First-principles data

formula  space group  theory  refractive index at 589 nm with excitons
MgCdO₂  R3̄m  HSE06+BSE  2.183